Computed values

compound; case; method; remark; result
amorphous Al0.4286N0.1429O0.4286; titanium dopant on an aluminum site; DFT-HSE06; "this method missed its lab check in oxides; a learned potential made the glass"; "1σ site-to-site variation in the vertical trap level above EV, charge state change +1 to 0 0.46 eV; 1σ site-to-site variation in the vertical trap level above EV, charge state change 0 to +1 0.57 eV; 1σ site-to-site variation in the vertical trap level above EV, charge state change -1 to 0 0.37 eV"
amorphous HfAl2O5; Zr on Hf's site; DFT-HSE06; "this method missed its lab check; a learned potential made the glass"; 1σ site-to-site variation in the vertical trap level above EV, charge state change -1 to 0 0.26 eV
amorphous HfO2; C on Hf's site; DFT-HSE06; "this method missed its lab check; a learned potential made the glass"; "1σ site-to-site variation in the vertical trap level above EV, charge state change -1 to 0 0.87 eV; 1σ site-to-site variation in the vertical trap level above EV, charge state change -2 to -1 0.56 eV"
amorphous Al0.4O0.6; gold dopant on an aluminum site; DFT-HSE06; "this method missed its lab check; a learned potential made the glass; only 3 of 6 sites gave a value; often inside a band"; 1σ site-to-site variation in the vertical trap level above EV, charge state change 0 to +1 0.21 eV